formula & symmetry & case & functional & remark & result \\
\hline
NbNiRhIn & F$\bar{4}$3m, cubic & - & DFT-r2SCAN & - & nearest neighbours (Nb–Ni) 2.72 Å; nearest neighbours (Nb–Rh) 2.72 Å; nearest neighbours (Ni–In) 2.72 Å \\
Ti$_{4}$AsTe$_{5}$ & C2/m, monoclinic & - & DFT-r2SCAN & - & interband ε2 (3 eV) 13; interband ε2 (5 eV) 7.2 \\
NaCaNpCl$_{6}$ & P$\bar{3}$1c, trigonal & Np-237 Moessbauer spectrometry & DFT-r2SCAN & - & isomer shift against NpAl2 (Np) 30 mm/s \\
KTl2SbCl6 & R3 & - & r²SCAN+rVV10 & - & energy above hull 47 meV/atom; cohesive energy 2.99 eV/atom; density 4.16 g/cm³; formation energy with spin-orbit coupling -1.321 eV/atom \\
MoZn7 & Fm-3m & - & DFT-r2SCAN & metallic, and in good metals electrons carry most of the heat & electronic thermal conductivity by Wiedemann Franz at 300 K 43 W/(m K); bulk over shear modulus 2.29; longitudinal sound speed 4.82 km/s; transverse sound speed 2.53 km/s; mean sound speed 2.83 km/s; Debye temperature 348 K; minimum lattice thermal conductivity 0.93 W/(m K) \\
Ni$_{3}$Te$_{4}$ & R$\bar{3}$m, rhombohedral & - & DFT-HSE06 & - & calculated band gap with spin-orbit coupling 0.00 eV \\
SrUO$_{2}$N & I4/mcm, tetragonal & - & DFT-r2SCAN & - & mean electron effective mass 2.10 electron masses \\
Sr$_{3}$NiScO$_{6}$ & C2/c, monoclinic & - & r²SCAN+U & - & elastic constant (C46) -15.2 GPa \\
Y$_{3}$Au$_{2}$ & P4/mbm, tetragonal & - & DFT-r2SCAN & elastically unstable & elastic constant (C11) 73.0 GPa; elastic constant (C12) 103 GPa; elastic constant (C13) 62.2 GPa; elastic constant (C33) 102 GPa; elastic constant (C44) 25.7 GPa; elastic constant (C66) 11.0 GPa \\
Sc$_{2}$B$_{3}$C & Pmm2, orthorhombic & - & DFT-r2SCAN & - & mean Bader charge (Sc) 1.51 e; mean Bader charge (B) -0.27 e; mean Bader charge (C) -2.22 e \\
NbZn12 & I4/mmm & - & DFT-r2SCAN & metallic, and in good metals electrons carry most of the heat & bulk over shear modulus 1.76; longitudinal sound speed 5.02 km/s; transverse sound speed 2.85 km/s; mean sound speed 3.17 km/s; Debye temperature 390 K; minimum lattice thermal conductivity 1.0 W/(m K) \\
CaScSb & P4/nmm, tetragonal & - & r²SCAN+rVV10 & - & mean Bader basin volume (Ca) 15.6 Å³; mean Bader basin volume (Sc) 17.8 Å³; mean Bader basin volume (Sb) 47.6 Å³ \\